First-principles data

TaMo3 (No. 123) by DFT-r2SCAN (remark: doubtful) => average DOS within approximately ±0.2 eV of the Fermi level 0.480 states/eV per atom
δ-TiH2 by PW91 => average DOS within approximately ±0.2 eV of the Fermi level 0.569 states/eV per atom, mean Fermi velocity ⟨vF⟩ 1.932 10⁵ m/s
inverse perovskite Ti3InC by DFT-PBE => average DOS within approximately ±0.2 eV of the Fermi level 0.671 states/eV per atom
NbRuGa2 (No. 119) by DFT-PBE => average DOS within approximately ±0.2 eV of the Fermi level 0.523 states/eV per atom, mean Fermi velocity ⟨vF⟩ 3.908 10⁵ m/s
C54 TiSi2, P = 4 GPa by DFT-r2SCAN => average DOS within approximately ±0.2 eV of the Fermi level 0.336 states/eV per atom, Drude ħω_p (rms average over x, y and z) 5.404 eV, orientation-averaged ρλ product 11.94 10⁻¹⁶ Ω m²; vs measured: TiSi2 (Fddd) at ambient pressure: plasma energy 4.2 eV (optical)
TiTaC2 (No. 141) by DFT-PBEsol => average DOS within approximately ±0.2 eV of the Fermi level 0.284 states/eV per atom
TiRu3 (No. 139) by DFT-PBEsol => average DOS within approximately ±0.2 eV of the Fermi level 1.210 states/eV per atom, mean Fermi velocity ⟨vF⟩ 3.451 10⁵ m/s, Drude ħω_p (rms average over x, y and z) 6.162 eV, basal-plane Drude plasma energy ħω_p 6.298 eV, ωp ∥ c 5.881 eV, orientation-averaged ρλ product 6.048 10⁻¹⁶ Ω m²
L10 TiAl, P = 4 GPa by vdW-DF-cx => average DOS within approximately ±0.2 eV of the Fermi level 0.888 states/eV per atom, mean Fermi velocity ⟨vF⟩ 3.729 10⁵ m/s, Drude ħω_p (rms average over x, y and z) 5.004 eV, basal-plane Drude plasma energy ħω_p 5.177 eV, ωp ∥ c 4.640 eV, orientation-averaged ρλ product 8.484 10⁻¹⁶ Ω m²
fluorite-type VH2 by DFT-PBEsol => average DOS within approximately ±0.2 eV of the Fermi level 0.453 states/eV per atom, mean Fermi velocity ⟨vF⟩ 3.555 10⁵ m/s, Drude ħω_p (rms average over x, y and z) 5.177 eV, orientation-averaged ρλ product 7.029 10⁻¹⁶ Ω m²
NiAs-type IrSn, +1.6% (0001) biaxial strain, out-of-plane dimension fixed by DFT-PBEsol => average DOS within approximately ±0.2 eV of the Fermi level 0.433 states/eV per atom, mean Fermi velocity ⟨vF⟩ 7.296 10⁵ m/s, Drude ħω_p (rms average over x, y and z) 6.153 eV, basal-plane Drude plasma energy ħω_p 6.645 eV, ωp ∥ c 5.025 eV, orientation-averaged ρλ product 11.09 10⁻¹⁶ Ω m²
D022-TiGa3 by rev-vdW-DF2 => average DOS within approximately ±0.2 eV of the Fermi level 0.368 states/eV per atom, mean Fermi velocity ⟨vF⟩ 5.448 10⁵ m/s
Nb3Sb (Pm-3n) by revPBE (remark: doubtful) => average DOS within approximately ±0.2 eV of the Fermi level 0.473 states/eV per atom
TiC2 (P6/mmm) by WC => average DOS within approximately ±0.2 eV of the Fermi level 0.338 states/eV per atom, mean Fermi velocity ⟨vF⟩ 4.814 10⁵ m/s
hcp Zn, (0001) plane strained biaxially by +1.2% by DFT-PBE (remark: doubtful: the average over energy may be far from the value at the Fermi level itself, and can even change the other way) => average DOS within approximately ±0.2 eV of the Fermi level 0.186 states/eV per atom
L10 PtZn by DFT (LDA) => average DOS within approximately ±0.2 eV of the Fermi level 0.209 states/eV per atom, mean Fermi velocity ⟨vF⟩ 11.55 10⁵ m/s
hexagonal ReB2 (No. 194), under uniaxial strain of +1% in the [0001] direction, other dimensions fixed by DFT-r2SCAN => average DOS within approximately ±0.2 eV of the Fermi level 0.205 states/eV per atom, energy relative to the unstrained structure 3.000 meV/atom, σ (uniaxial, tension positive) 10.53 GPa
AlNbC2 (No. 187) by PBEsol+SOC => average DOS within approximately ±0.2 eV of the Fermi level 0.115 states/eV per atom
AlCu (P63/mmc), on the lattice of SnCu by PW91 => average DOS within approximately ±0.2 eV of the Fermi level 0.517 states/eV per atom, mean Fermi velocity ⟨vF⟩ 9.025 10⁵ m/s
B2 PdCu (No. 221), +2.4% (001) biaxial strain, out-of-plane dimension fixed by DFT-PBE (remark: doubtful) => average DOS within approximately ±0.2 eV of the Fermi level 0.683 states/eV per atom
Ti2InC MAX phase, P = 10 GPa by DFT-PBE => average DOS within approximately ±0.2 eV of the Fermi level 0.296 states/eV per atom
CrB-type ScSi by DFT (LDA) => average DOS within approximately ±0.2 eV of the Fermi level 0.515 states/eV per atom
Hf2CN (No. 160) by BLYP => average DOS within approximately ±0.2 eV of the Fermi level 0.353 states/eV per atom, mean Fermi velocity ⟨vF⟩ 4.918 10⁵ m/s
HfZrTiN3 (No. 107) by DFT-r2SCAN => average DOS within approximately ±0.2 eV of the Fermi level 0.334 states/eV per atom, Drude ħω_p (rms average over x, y and z) 6.790 eV, basal-plane Drude plasma energy ħω_p 7.834 eV, ωp ∥ c 3.942 eV, orientation-averaged ρλ product 8.324 10⁻¹⁶ Ω m², basal-plane ρλ 6.500 10⁻¹⁶ Ω m²
fluorite-type AuIn2, (001) plane strained biaxially by +0.8% by DFT (LDA) => average DOS within approximately ±0.2 eV of the Fermi level 0.341 states/eV per atom, mean Fermi velocity ⟨vF⟩ 11.53 10⁵ m/s